Computed values

Compound & System & Method & Remark & Result \\
\hline
MoCp(CO)(NO) adsorbed on Mo(110) & - & rev-vdW-DF2 & this method missed its lab check & formation energy referenced to solid Mo and gas-phase CH$_4$, H$_2$O, NH$_3$ and H$_2$ 4.82 eV \\
fluorine interstitial (F_i) in a-InGaZnO$_4$ quenched at a rate of 270 K/ps & mean over sites, Fermi level at the conduction band minimum, against ½F$_2$ & DFT-HSE06 & a learned potential made the glass; not checked against measurements & formation energy in charge state -1 -3.29 eV \\
CH$_2$N(CH$_2$)NH$_2$/Cu(111) adsorption system & - & RPBE//rev-vdW-DF2 & the same calculation in rev-vdW-DF2 missed its lab check & formation energy taking CH$_4$(g), NH$_3$(g) and H$_2$(g) as reference states 5.58 eV \\
one extra H2O molecule (intact or dissociated into two OH groups) in amorphous In-Ga-Zn-O (In:Ga:Zn = 3:1:2) & at a site beside a void where it rests at charge 0 as two hydroxyls, with O bonded to Ga at 1.86 Å, Zn at 2.02 Å, and O bonded to In at 2.11 Å, In at 2.33 Å, Fermi level at the conduction band minimum, against water vapour & DFT-r2SCAN & a learned potential made the glass; not checked against measurements, and a related check on crystals missed; without dispersion; one site in one model & formation energy in charge state 0 -1.49 eV \\
CH$_3$CHCHC adsorbed on the Si-terminated TiSi(210) surface (b < c < a) & - & RPBE//rev-vdW-DF2 & the same calculation in rev-vdW-DF2 missed its lab check & ΔE$_f$ [CH$_4$(g)/H$_2$(g) reference] 4.74 eV \\
SiCl$_2$SiCl$_3$* on Si-terminated C54-TiSi$_2$(111) & - & RPBE//rev-vdW-DF2 & the same calculation in rev-vdW-DF2 missed its lab check & formation energy taking HCl(g), SiH$_4$(g) and H$_2$(g) as reference states -3.28 eV \\
SiH$_3$SiH$_2$* on Ir(111) at an acac precoverage of 3.1 nm⁻² & 1.61 nm² cell, acac: acetylacetonate & optB88-vdW//rev-vdW-DF2 & the same calculation in rev-vdW-DF2 missed its lab check on clean surfaces; the layer rearranges into a higher form than its reference, and a lower one may exist; the layer has a lower arrangement that the search missed; the search may have missed a lower arrangement of the layer & ΔE$_f$ [SiH$_4$(g)/H$_2$(g) reference] -1.12 eV \\
Cl interstitial in amorphous In-Zn-O (In:Zn = 1:5) & at a site where it rests at charge -1 as a chloride ion, with Cl bonded to Zn at 2.55 Å, In at 2.55 Å, Zn at 2.77 Å, Zn at 2.81 Å, Fermi level at the conduction band minimum, against ½Cl2 & DFT-HSE06 & a learned potential made the glass; not checked against measurements; one site in one model; includes a lasting rearrangement of the glass & formation energy in charge state -1 -0.86 eV \\
SiI adsorbed on the silicon-terminated (112) face of tetragonal MoSi$_2$ already carrying 7.3 silicon adatoms per square nanometer & surface cell area 1.24 nm² & optB88-vdW//rev-vdW-DF2 & the same calculation in rev-vdW-DF2 missed its lab check on clean surfaces; the surface itself rearranges; the layer rearranges into a lower form than its reference; an adsorbed state may be short-lived; the search may have missed a lower arrangement of the layer & formation energy taking SiH$_4$(g), HI(g) and H$_2$(g) as reference states -0.97 eV; ΔE$_{ads}$ relative to the clean surface (positive = weaker adsorption) 0.13 eV \\
SiF/t-WSi$_2$(112) (Si-terminated) & - & rev-vdW-DF2 & this method missed its lab check; the surface itself rearranges & formation energy taking HF(g), SiH$_4$(g) and H$_2$(g) as reference states -1.29 eV \\
Ti(N(CH3)2)2Cl adsorbed on N/Ti-terminated TiN(100) & - & r2SCAN+rVV10//rev-vdW-DF2 & the same calculation in rev-vdW-DF2 missed its lab check & formation energy referenced to solid Ti and gas-phase CH$_4$, NH$_3$, HCl and H$_2$ -0.70 eV \\
Mo(HBr)(NH$_2$)Br adsorbate on the mixed molybdenum/nitrogen termination of beta-Mo$_2$N(001) & - & rev-vdW-DF2 & this method missed its lab check; some starts fell apart, so it may be short-lived & formation energy referenced to solid Mo and gas-phase HBr, NH$_3$ and H$_2$ -2.70 eV \\
CH$_3$C(CH)C(CH$_3$)CHO/Ru(10$\bar{1}$5) adsorption system & - & optB88-vdW//rev-vdW-DF2 & the same calculation in rev-vdW-DF2 missed its lab check & formation energy taking CH$_4$(g), H$_2$O(g) and H$_2$(g) as reference states 3.95 eV \\
amorphous In$_2$O$_3$ containing an Cl_i defect & at a site where it rests at charge -1 as a chloride ion, with Cl bonded to In at 2.67 Å, In at 2.73 Å, In at 2.75 Å, In at 2.77 Å, In at 2.90 Å, Fermi level at the conduction band minimum, against ½Cl2 & DD-PBE0 & a learned potential made the glass; not checked against measurements; one site in one model & formation energy in charge state -1 -0.32 eV \\
Si on Ga's site near the interface of Si3N4 on the polar faces of GaN & 5.9 Å into the GaN from interface 1, the Ga face, (0001), of GaN against Si3N4, at a site bonded to 4 N, Fermi level at the VBM of GaN, against Si and α-Ga & DFT-r2SCAN & one site in one model; not checked against measurements & defect formation energy in charge state +1 -2.75 eV \\
interstitial O in amorphous In-Ga oxide (In:Ga = 2:1) & at a site where it rests at charge 0 as a peroxide ion, with O bonded to Ga at 2.03 Å, In at 2.17 Å, In at 2.58 Å, and O bonded to Ga at 2.13 Å, In at 2.23 Å, Fermi level at the conduction band minimum, against ½O2 & DFT-r2SCAN & a learned potential made the glass; not checked against measurements, and a related check on crystals missed; a single hole may be bound too weakly; one site in one model & formation energy in charge state -1 0.73 eV \\
F interstitial in amorphous Ga-Zn-O (Ga:Zn = 1:2) & site occupied as fluoride at defect charge -1, F lying 2.01 and 2.11 Å from two Ga cations and 2.28 Å from one Zn, electron chemical potential at the CBM, ½F$_2$ reference state & DFT-r2SCAN & a learned potential made the glass; not checked against measurements; one site in one model & formation energy in charge state -1 -2.85 eV \\
CHCHCHC adsorbed on NiAl(110) exposing both Al and Ni atoms & - & RPBE//rev-vdW-DF2 & the same calculation in rev-vdW-DF2 missed its lab check & ΔE$_f$ [CH$_4$(g)/H$_2$(g) reference] 6.59 eV \\
C* on Rh(111) with 9.9 pre-adsorbed CO* per nm² & surface cell area 1.01 nm² & RPBE//rev-vdW-DF2 & the same calculation in rev-vdW-DF2 missed its lab check on clean surfaces & ΔE$_f$ [CH$_4$(g)/H$_2$(g) reference] 2.59 eV; ΔE$_{ads}$ relative to the clean surface (positive = weaker adsorption) 0.82 eV \\
CHC/W(110) adsorption system & - & r2SCAN+rVV10//rev-vdW-DF2 & the same calculation in rev-vdW-DF2 missed its lab check & ΔE$_f$ [CH$_4$(g)/H$_2$(g) reference] 0.68 eV \\
Ni/Si-terminated NiSi(111) with adsorbed cyclo-C(CCH$_2$)CCCHCH & - & optB88-vdW//rev-vdW-DF2 & the same calculation in rev-vdW-DF2 missed its lab check & ΔE$_f$ [CH$_4$(g)/H$_2$(g) reference] 7.73 eV \\
peroxo species hosting self-trapped holes (charge state +2) in amorphous In-Ga-Zn-O (cation composition 1:1:4) & within a few angstroms of a valence-band-edge oxygen atom, originally with zinc neighbors at 1.87, 1.94 and 1.96 Å, Fermi energy at the conduction band edge, with respect to the perfect film & DD-PBE0 & a learned potential made the glass; not checked against measurements, and a related check on crystals missed; one site in one model & formation energy in charge state +2 3.46 eV \\
H interstitial in amorphous In-Zn-O (In:Zn = 1:3) & mean over sites, Fermi level at the conduction band minimum, against ½H$_2$ & DD-PBE0 & a learned potential made the glass; not checked against measurements & formation energy in charge state +1 -0.53 eV \\
interstitial F in amorphous In-Ga-Zn oxide (In:Ga:Zn = 4:1:1) & at a site where it rests at charge -1 as a fluoride ion, with F bonded to Zn at 2.05 Å, In at 2.19 Å, Fermi level at the conduction band minimum, against ½F2 & HISS & a learned potential made the glass; not checked against measurements; one site in one model & formation energy in charge state -1 -3.47 eV \\
O-vacancy defect near the interface of an amorphous SiO$_2$ film on amorphous InGaZnO$_4$ & distance to interface 1 = 3.3 Å, in a-InGaZnO$_4$, neighbors 1 × Ga, 1 × In, 2 × Zn, E$_F$ − E$_{VBM}$(a-InGaZnO$_4$) = 0, μ from the O$_2$ molecule & DFT-HSE06 & one site in one model; includes a wider rearrangement of the stack; not checked against measurements & defect formation energy in charge state +1 0.77 eV; defect formation energy in charge state 0 3.44 eV \\
an S vacancy near the interface of amorphous SiO2 on monolayer MoS2 & 1.5 Å into the monolayer MoS2 from interface 2, at a site bonded to 3 Mo, Fermi level at the VBM of monolayer MoS2, against orthorhombic S8 & r2SCAN+rVV10 & one site in one model; the defect moves or rebonds away from this site; not converged with the cell's size; not checked against measurements & defect formation energy in charge state +1 2.97 eV \\
Cl interstitial in amorphous In-Ga-O (In:Ga = 1:5) & at a site where it is a chloride anion at net charge -1, Cl bound to neighboring In at 2.54 Å and Ga at 2.66 Å, electron chemical potential at the CBM, μ_Cl = ½μ(Cl$_2$) & HSE06 (relaxed in HSE06) & a learned potential made the glass; not checked against measurements; one site in one model & formation energy in charge state -1 -0.69 eV \\
SiH$_2$I on Si-terminated CoSi$_2$(111) with 6.3 I atoms per nm² preadsorbed & surface cell area 1.12 nm² & optB88-vdW//rev-vdW-DF2 & the same calculation in rev-vdW-DF2 missed its lab check on clean surfaces & formation energy taking SiH$_4$(g), HI(g) and H$_2$(g) as reference states -0.89 eV; ΔE$_{ads}$ relative to the clean surface (positive = weaker adsorption) 0.88 eV \\
amorphous gallium zinc oxide (2:1 Ga:Zn) with one O replaced by Cl & O site, originally CN = 3 with r(O–Ga) = 1.84, 1.88 Å and r(O–Zn) = 1.96 Å, E$_C$ − E$_F$ = 0, w.r.t. ½Cl$_2$ and ½O$_2$ & DFT-HSE06 & a learned potential made the glass; not checked against measurements; one site in one model & formation energy in charge state +1 2.35 eV \\
PCH$_3$ adsorbate on the aluminum-terminated (001) face of θ-CuAl$_2$ & - & rev-vdW-DF2 & this method missed its lab check & formation energy taking CH$_4$(g), PH$_3$(g) and H$_2$(g) as reference states -0.82 eV \\
O_i in a-In-Ga-Zn-O (In:Ga:Zn = 10:1:1) & at a site where it rests at charge 0 as a peroxide ion, with O bonded to In at 2.28 Å, In at 2.28 Å, and O bonded to Ga at 1.92 Å, In at 2.23 Å, In at 2.60 Å, Fermi level at the conduction band minimum, against ½O2 & HSE06 (relaxed in HSE06) & a learned potential made the glass; not checked against measurements, and a related check on crystals missed; one site in one model; includes a lasting rearrangement of the glass & formation energy in charge state -1 0.64 eV; formation energy in charge state -2 -0.26 eV \\
H_i in a-In-Ga-Zn-O (In:Ga:Zn = 1:4:1) & mean across 6 OH sites, each with 1 In and 1 Ga next to its O, Fermi level at the bottom of the conduction band, with respect to ½H$_2$ & DFT-HSE06 & a learned potential made the glass; not checked against measurements & formation energy in charge state +1 -0.50 eV \\